Calculated properties

Compound	Space group	Case	Functional	Remark	Result
ferroelectric Pca2_1 Hf0.5Zr0.5O2(001) film sandwiched between Ta-terminated TaN(111) electrodes under short-circuit conditions	-	8 cation planes thick, ordered alloy, rock-salt TaN strained to fit the film, abrupt single-domain model, polarization counted from cubic fluorite, polarized from bottom to top, with one O moved from the film's outermost layer into the electrode at the top interface, one per 79 Å², neutral cell	r2SCAN+rVV10	not checked against measurements; an electrode reconstructed; the vacancy moved or changed its form; the defect is spread over several sites	distance from the moved O to the nearest N (after relaxation) 2.76 Å
LiS2Sn	R-3m	geometry optimized at the r²SCAN level	PBEsol + Boltzmann transport with a constant mean free path	not checked against measurements; the lattice has imaginary phonons at 295 K in one or more functionals	orbital MR (B ⊥ I, Bλ = 100 T nm, three-axis average) 0.25 %; orbital MR (B ⊥ I, Bλ = 1000 T nm, three-axis average) 17 %; longitudinal orbital MR (three-axis average, field × mean free path = 100 T nm) 0.19 %; longitudinal orbital MR (three-axis average, field × mean free path = 1000 T nm) 13 %
polar orthorhombic (Pca21) HfO2 with Ti on 6.25% of the cation sites	-	ε = -2% (biaxial), (001) film, Hf30Ti2O64 SQS supercell, uniform P reversal along the tetragonal-mediated path	r2SCAN+rVV10	not checked against measurements	ferroelectric switching barrier 94.5 meV per formula unit; energy difference between the reversed and initial states at fixed dopant positions 2.1 meV per formula unit; Ps along c (ΔP/2) 61.6 μC cm⁻²
gas-phase reaction [Sn(OiPr)2]2 → 2 Sn(OiPr)2	-	-	a collision-limit estimate on r2SCAN-D4//PBE0-D3(BJ)	not checked against measurements	upper bound on log10(k∞/s⁻¹) at 200 °C 3.5; upper bound on log10(k∞/s⁻¹) at 300 °C 6.6; upper bound on log10(k∞/s⁻¹) at 400 °C 8.7
diamond (C)	-	As_C defect, μ_tot(q = +1) = 0 μB, μ_tot(q = 0) = 1 μB	r²SCAN	the carrier changes its orbital on the way; depends on the cell's size; such barriers missed their lab check, and real ones can be far lower	Marcus-theory energy barrier to electron capture, initial charge +1 0.00 eV
gas-phase dissociative attachment (e + C2F5Cl → F + CF2ClCF2⁻, anion made up of weakly associated fragments)	-	parent molecule: chloropentafluoroethane	ωB97M-V//ωB97X-D3(BJ)	not checked against measurements	0 K thermochemical threshold energy 2.85 eV
aqueous Si(CH(CH3)2)(OH)2-OSiH3	-	prior to attack on the bond marked by the dash	B3LYP-D4/C-PCM	-	Si-O bond distance (bond to the leaving group) 1.638 Å
gas-phase ion-pair formation e⁻ + MoCp2F2 → MoCp2F⁺ + F⁻ + e⁻	-	-	ωB97M-V//ωB97X-D3(BJ)	not checked against measurements	0 K thermochemical threshold energy 6.65 eV
Rh(211): Rh(C2H4)2(acac)* -> Rh(C2H4)2* + acac*	-	acac: acetylacetonate	optB88-vdW//rev-vdW-DF2	this method puts whole depositions too far uphill; a pose with a barely broken bond is lower	reaction energy E_rxn, non-interacting separate adsorbates -1.34 eV
N4Si3	P6_3/m	isostructural with β-Si3N4, uniaxial deformation normal to the (11-20) plane, Poisson contraction not allowed	GGA-PBEsol	-	true tensile stress at 18% strain 53.4 GPa; true tensile stress at 20.1% strain 55.0 GPa; true tensile stress at 21% strain 55.1 GPa; true tensile stress at 21.4% strain 54.7 GPa; true tensile stress at 21.8% strain 54.5 GPa; true tensile stress at 22.5% strain 53.2 GPa
amorphous Ga2O3	-	one He atom, at one cell's bottleneck, in a ring of 4 Ga and 4 O atoms, centred 1.59 Å from the nearest atom of the undisturbed glass, closest contact He to O 2.06 Å	r2SCAN+rVV10	not checked against measurements; a learned potential made the glass	permeation activation energy EP (maximum along the most favorable pathway through the glass, measured from the free gas) 1.39 eV; activation energy for diffusion, from the most stable site to the top of the easiest path through the glass 1.31 eV; change in the permeation barrier due to zero-point motion 0.08 eV
hydrogenated amorphous silicon carbonitride (SiCN:H) with 21% H (modelled as Si46N32C26H28)	-	reaction Si-N + HF → Si-F + H-N of one molecule with one Si-N bond, at one 1.81 Å bond picked for a low transition state, with the attacked Si bonded to 2 N and 2 C, and the leaving N to 3 Si at angles of 95° and 130° to the bond	transition-state theory on r2SCAN+rVV10	not checked against measurements; the glass is a bond-switching model; the highest of 2 saddles; no tunnelling or back reaction	base-10 logarithm of the ZPE-inclusive rate prefactor in s⁻¹ at 25 °C 11.5; base-10 logarithm of the ZPE-inclusive rate prefactor in s⁻¹ at 400 °C 12.1; base-10 logarithm of the ZPE-inclusive rate prefactor in s⁻¹ at 900 °C 12.3
aqueous [HfCl3(OH)2(H2O)]⁻ ion	-	singlet octahedral complex	ωB97M-V/SMD//B3LYP-D4 with no outer waters	-	HOMO energy -9.660 eV; energy of the lowest unoccupied molecular orbital (which may be diffuse) 0.606 eV; implicit solvation energy -265.1 kJ mol⁻¹; dipole moment (origin at the center of mass) 6.42 D
MoOCl4–MoSi2(110) adsorption system (tetragonal substrate, molybdenum/silicon surface termination)	-	-	optB88-vdW//rev-vdW-DF2	the same calculation in rev-vdW-DF2 missed its lab check	adsorption energy, with more negative values meaning stronger binding -4.93 eV; formation energy relative to Mo(s), HCl(g), H2O(g) and H2(g) -6.09 eV
initially unpassivated molybdenum (110) surface with hydrogen adsorbed to an areal density of 1.2 atoms/nm²	-	periodic surface cell, 0.84 nm² in area	r2SCAN+rVV10	-	initial-state mean Bader charge of the surface molybdenum atoms that go on to bond 1 added H -0.07 e; mean Bader charge of surface Mo bonded to 1 added H, after modification 0.09 e; pre-modification average Mo–Mo back-bond distance (bonds that remain unbroken) at surface Mo sites that bind 1 added H 2.695 Å; mean bond distance from surface Mo carrying 1 added H to its back-bonded Mo neighbours, intact bonds, after modification 2.708 Å
reaction SiF* → F* + Si* on Si/Ti-terminated C54-TiSi2(131) (axes a < b < c)	-	-	harmonic transition-state theory on optB88-vdW//rev-vdW-DF2	the same calculation in rev-vdW-DF2 missed its lab check on barriers; the saddle is mainly another motion than the bond's breaking	200 °C forward rate constant, log10(k/s⁻¹) 11.3; 300 °C forward rate constant, log10(k/s⁻¹) 11.5; 400 °C forward rate constant, log10(k/s⁻¹) 11.7; 300 °C reverse rate constant per site at unit coverages, log10(k/s⁻¹) 3.3
the reaction TaCp(CO)4(g) + 3 Al(C2H5)3(g) → Al3Ta(s) + CpH(g) + 9 C2H4(g) + 4 CO(g) + 4 H2(g)	-	-	r2SCAN+rVV10//rev-vdW-DF2	this method missed its lab check, putting depositions too far uphill	ΔEel for the reaction 11.66 eV; reaction free energy ΔG(T = 200 °C, pi = 1 bar for each gas) 1.45 eV; reaction free energy ΔG(T = 300 °C, pi = 1 bar for each gas) -0.38 eV; reaction free energy ΔG(T = 400 °C, pi = 1 bar for each gas) -2.19 eV
gas-phase negative ion formation via e⁻ + CH3CHF → CH3CH + F⁻	-	parent molecule: 1-fluoroethyl radical	B2GP-PLYP-D3(BJ)//ωB97X-D3(BJ)	not checked against measurements; a ground state's spin is unsure	0 K thermochemical threshold energy 1.80 eV
wurtzite Al0.75Sc0.25N with Ga on 16.7% of the cation sites	-	(0001) film at -1% biaxial strain, one quasi-random Al28Sc12Ga8N48 cell, uniform polarization reversal through the layered hexagonal structure	DFT-LDA	the same calculation in r2SCAN+rVV10 missed its lab check; real films switch at far lower fields	intrinsic coercive field for forward switching, from the steepest slope of the energy path 31.0 MV/cm; ideal coercive field from the steepest point of the switching energy profile, backward 30.9 MV/cm
gas-phase reaction Ru(dmpd)2 + Si(NH2)4 → Ru(NHSi(NH2)3)(dmpd) + Hdmpd	-	second reactant: a molecular model of an amino group; surface modeled: silicon nitride; Hdmpd: 2,4-dimethyl-1,3-pentadiene, dmpd: 2,4-dimethylpentadienyl	transition-state theory with Eckart tunneling on ωB97M-V//ωB97X-D3(BJ)	not checked against measurements	log₁₀ reaction probability per collision (100 °C, high-pressure limit) -18.8; log₁₀ reaction probability per collision (200 °C, high-pressure limit) -16.2; log₁₀ reaction probability per collision (300 °C, high-pressure limit) -14.5; log₁₀ reaction probability per collision (400 °C, high-pressure limit) -13.3
Pt	Fm-3m	substrate-free layer, 1.36 nm thick, parallel to the (111) plane, thickness of 6 atomic planes	RPBE on rescaled PBEsol geometries	not checked against measurements	energy per atom relative to the bulk crystal at 0 K 0.182 eV per atom; excess energy per unit nominal surface area at 0 K 1.27 J/m2
cadmium-doped o-Hf0.5Zr0.5O2 (Pbcn), dopant content 3.12% of cation sites, compensating oxygen-vacancy content 1.56% of oxygen sites	-	fully relaxed Zr16Hf15CdO63 supercell, one special quasi-random structure	r2SCAN+rVV10	-	volume per cation 36.58 Å^3
the gas-phase reaction Sr(dmap)2 + H2O → Sr(OH)(dmap) + Hdmap	-	dmap: 1-dimethylamino-2-propoxo	ωB97M-V//PBE0-D3(BJ)	not checked against measurements	ΔH(298 K) of reaction 43.9 kJ mol⁻¹; ΔGr at 298 K and 1 bar 25 kJ mol⁻¹; ΔGr at 500 K and 1 bar 11 kJ mol⁻¹; ΔGr at 700 K and 1 bar -3 kJ mol⁻¹
CTa	Fm-3m	Ni diffusion via vacancies, substitutional on the Ta site, paired with V_Ta	r²SCAN	-	Q_Bader(Ni), lowest-energy state 0.84 e; magnetic moment of the nickel atom in the minimum-energy configuration 1.21 μ_B; ground-state relaxation volume -4.3 Å^3; closest Ni-C contact in the lowest-energy structure 2.15 Å
cubic HfO2 (111) slab model (space group P-43m, 5 cation layers, no substrate)	-	bare slab, symmetry preserved	one-shot HSE06 on r2SCAN+rVV10 orbitals and geometries	not checked against measurements	polymorph energy of the bulk from which the slab was cut, measured from the monoclinic (P21/c) bulk 184.8 meV per cation
wurtzite ZnO:Ga with 4.17% cation-site substitution and 2.08% of cation sites vacant for charge compensation	-	σ = 0, monodomain, single SQS configuration, Zn45Ga2O48	DFT-LDA	the same calculation in r2SCAN+rVV10 missed its lab check	d33 12.4 pm/V; d31 -6.5 pm/V; d15 -13.8 pm/V; substrate-clamped piezoelectric response d33,f along c 5.74 pm/V
pristine TiN(100)	-	Mo atom (in F5Mo; bonded to 5 F, and to N of the surface) of the adsorbed product of the step MoF6 → MoF5* + F*, adsorption density 0.86 nm⁻²	RPBE ΔSCF on r2SCAN+rVV10 geometries	its lab check passed, but had no case like this; the program warned about the relaxation's electronic state; may be in another magnetic state; its calibration, in a metal, may not carry over; the product may have lower forms; less sure for a transition metal in a compound	Mo 3d5/2 core-level binding energy relative to EF (calibrated against one experimental peak) 228.81 eV
1T-HfS2	P-3m1	Al on Hf's site	r2SCAN+rVV10 with HSE06 band edges	a further charge may be stable; this method missed its lab check	most positive stable charge state 0.00 e; lowest thermodynamically stable charge state -1 e
3C-CSi	F-43m	Pt_C defect, q = +1, S = 1/2, no scattering by free electrons or holes	PBEsol (partly with r2SCAN force constants) + T-matrix and Boltzmann transport	the same calculation in r2SCAN missed its lab check on dopants that give free carriers; the defect's scattering is probably a little low; leaves out scattering by the defect's spin or reorientation; from a small supercell, whose images affect the defect strongly; rough, as it relaxed to another structure than r2SCAN's; that move may be an artifact of one k-point; rough, as its distortion may be an artifact of one k-point	lattice thermal conductivity at 300 K for a defect concentration of 1 × 10¹⁷ cm⁻³ 480 W/(m·K); κ_lat(300 K) at a defect concentration of 1×10¹⁸ cm⁻³ 458 W/(m·K); κph (T = 300 K, n_def = 1 × 10¹⁹ cm⁻³) 352 W/(m·K); phonon thermal conductivity at 300 K and a defect density of 1 × 10²⁰ cm⁻³ 143 W/(m·K)
an extra Cu atom in phosphosilicate glass with one P to eight Si	-	charge +1, mean over cells	DD-PBE0 on r2SCAN geometries	not checked against measurements; the glass is a bond-switching model	barrier for 10 Å migration out of its deepest site 1.04 eV
a-SiO2 with a surface OH coverage of 4.1 per nm²	-	reaction O-[C5H13O2Si]* + HfI4 → O-HfI3* + [C5H13O2Si]I at a full inhibitor layer of trimethoxy(propyl)silane (bound by Si(nPr)(OMe)3 + H* → SiC5H13O2* + CH4O; 2.8 per nm²), less one molecule per cell,, 1.45 nm² of surface per supercell	HSE06-D3(BJ)//r2SCAN+rVV10	not checked against measurements; one patch of a glass that a learned potential made; the slab has a lower form	energy of the transition state with respect to the separated reactants 0.63 eV; transition-state energy relative to the adsorbed state 2.17 eV; ΔE_rxn (separated reactants → adsorbed products) -0.54 eV; reaction energy between isolated reactants and isolated products 0.27 eV
gas-phase electron-impact dissociative ionization SiCl3(OCH2CF3) + e⁻ → SiCl2(OCH2CF3)⁺ (rearranged) + Cl + 2e⁻	-	-	ωB97M-V//ωB97X-D3(BJ)	not checked against measurements	0 K thermochemical threshold energy 11.40 eV